Crystal; System; Theory; Remark; Result
Me-amd* + BH* formation from BHN(C(CH3)(NCH3))(CH3)* on a (111)-oriented Rh surface; Me-amd: N,N'-dimethylacetamidinate; RPBE//rev-vdW-DF2; only an estimate, as no saddle converged; activation energy from the adsorbed reactant 0.49 eV
reaction C6H6* → CHCHCHCHCHCH* on Al-terminated γ-TiAl(110); -; optB88-vdW//rev-vdW-DF2; the same calculation in rev-vdW-DF2 missed its lab check; "activation energy from the adsorbed reactant 1.53 eV; energy of the activated complex relative to the reactant in the gas phase 0.97 eV"
elementary step CH3CHCH2* + * → CH3CHCH* + H* on Mo(321); -; r2SCAN+rVV10//rev-vdW-DF2; the same calculation in rev-vdW-DF2 missed its lab check; "activation energy from the adsorbed reactant 0.74 eV; energy of the activated complex relative to the reactant in the gas phase -1.31 eV"
reaction Mo(CH3NCH2)(N(CH3)2)* → Mo(N(CH3)2)* + CH3NCH2* on Si-terminated hexagonal MoSi2(10-11); -; optB88-vdW//rev-vdW-DF2; "the same calculation in rev-vdW-DF2 missed its lab check; only an estimate, as no saddle converged"; activation energy from the adsorbed reactant 0.14 eV
surface dissociation step CHCNH2* + * → CCNH2* + H* on Ni/Si-terminated NiSi(111); -; r2SCAN+rVV10//rev-vdW-DF2; the same calculation in rev-vdW-DF2 missed its lab check; "activation energy from the adsorbed reactant 1.85 eV; energy of the activated complex relative to the reactant in the gas phase -1.72 eV"
reaction CH3C(CH2)CH2* → tmm* + H* on N-terminated ε-TaN(10-11); tmm: trimethylenemethane; r2SCAN+rVV10//rev-vdW-DF2; the same calculation in rev-vdW-DF2 missed its lab check; activation energy from the adsorbed reactant 0.66 eV
CNH2(ads) → NH2(ads) + C(ads) on mixed-terminated (Al/Co) CoAl(110); -; optB88-vdW//rev-vdW-DF2; the same calculation in rev-vdW-DF2 missed its lab check; activation energy from the adsorbed reactant 1.44 eV
decomposition of surface-bound SiH to H* and Si* on Si-terminated CoSi2 (111); -; optB88-vdW//rev-vdW-DF2; the same calculation in rev-vdW-DF2 missed its lab check; activation energy from the adsorbed reactant 0.84 eV
Zn–Cl bond cleavage in adsorbed ZnCl on W(110), leaving Zn* and Cl*; -; optB88-vdW//rev-vdW-DF2; "the same calculation in rev-vdW-DF2 missed its lab check; the saddle is mainly another motion than the bond's breaking"; activation energy from the adsorbed reactant 0.02 eV
surface reaction Al(CH3)ClI_ads → AlClI_ads + CH3_ads at the Al/Sc-terminated (111) surface of Al3Sc; -; RPBE//rev-vdW-DF2; -; "activation energy from the adsorbed reactant 1.04 eV; energy of the activated complex relative to the reactant in the gas phase -0.04 eV"
elementary step *WI → *W + *I on the Si-terminated tetragonal WSi2(112) surface; -; optB88-vdW//rev-vdW-DF2; the same calculation in rev-vdW-DF2 missed its lab check; activation energy from the adsorbed reactant 1.53 eV
surface dissociation step AlCl3F* + * → AlCl2F* + Cl* on Al/Rh-terminated RhAl(110); -; r2SCAN+rVV10//rev-vdW-DF2; the same calculation in rev-vdW-DF2 missed its lab check; activation energy from the adsorbed reactant 0.47 eV